{"compound": "Be4CsP3", "space_group": "P4/mmm, no. 123", "system": "+2% [100] uniaxial strain, lateral dimensions fixed", "method": "LAK", "E(ε) − E(0) [meV atom⁻¹]": 3.377, "uniaxial tensile stress (negative in compression) [GPa]": 3.099}
{"compound": "tantalum monophosphide (TaP)", "space_group": "I41md, no. 109", "system": "-1.2% axial strain in the [001] direction", "method": "HISS+SOC", "E(ε) − E(0) [meV atom⁻¹]": 1.659, "uniaxial tensile stress (negative in compression) [GPa]": -2.941}
{"compound": "ZrHfN2O", "space_group": "I4mm, no. 107", "system": "+1% axial strain in the [110] direction", "method": "BEEF-vdW", "E(ε) − E(0) [meV atom⁻¹]": 1.156, "uniaxial tensile stress (negative in compression) [GPa]": 2.228}
{"compound": "Al2BPAs2", "space_group": "P3m1, no. 156", "system": "under biaxial strain of +1% in the (0001) plane", "method": "LDA", "E(ε) − E(0) [meV atom⁻¹]": 1.969, "half-trace of the in-plane stress tensor (compression negative) [GPa]": 1.682}
{"compound": "SnInNaF6", "space_group": "P312, no. 149", "system": "ε_biax = +1% in the (0001) plane, all other strains zero", "method": "r²SCAN", "E(ε) − E(0) [meV atom⁻¹]": 0.763, "half-trace of the in-plane stress tensor (compression negative) [GPa]": 0.673}
{"compound": "ordered Cd0.4Hg0.6Te", "space_group": "R3m, no. 160", "system": "ε_biax = -3% in the (0001) plane, all other strains zero", "method": "Stillinger-Weber (force field)", "E(ε) − E(0) [meV atom⁻¹]": 19.48, "half-trace of the in-plane stress tensor (compression negative) [GPa]": -3.253}
{"compound": "BaCu4As2", "space_group": "Cmmm", "system": "+1.2% biaxial strain in the (100) plane", "method": "PET-OMAD-S (machine-learned potential)", "E(ε) − E(0) [meV atom⁻¹]": 2.128, "half-trace of the in-plane stress tensor (compression negative) [GPa]": 1.543}
{"compound": "T-yttrium orthoniobate", "system": "+1.5% [001] uniaxial strain, lateral dimensions fixed", "method": "r²SCAN", "E(ε) − E(0) [meV atom⁻¹]": 1.827, "uniaxial tensile stress (negative in compression) [GPa]": 3.112}
{"compound": "ordered Ga0.5Al0.5N", "space_group": "R-3m, no. 166", "system": "+2.4% [11-20] uniaxial strain, lateral dimensions fixed", "method": "r²SCAN", "E(ε) − E(0) [meV atom⁻¹]": 8.641, "uniaxial tensile stress (negative in compression) [GPa]": 12.83}
{"compound": "strontium hexafluorogermanate (SrGeF6)", "space_group": "Fm-3m, no. 225", "system": "ε_biax = +2.4% in the (111) plane, all other strains zero", "method": "rev-vdW-DF2", "E(ε) − E(0) [meV atom⁻¹]": 5.868, "half-trace of the in-plane stress tensor (compression negative) [GPa]": 2.345}
{"compound": "RbNaS", "space_group": "P4/nmm", "system": "-1% uniaxial strain along [001]", "method": "r²SCAN", "E(ε) − E(0) [meV atom⁻¹]": 0.263, "uniaxial tensile stress (negative in compression) [GPa]": -0.249}
{"compound": "ZnLuPO", "space_group": "R-3m, no. 166", "system": "-1.6% axial strain in the [1-100] direction", "method": "GGA-PBEsol", "E(ε) − E(0) [meV atom⁻¹]": 2.046, "uniaxial tensile stress (negative in compression) [GPa]": -2.654}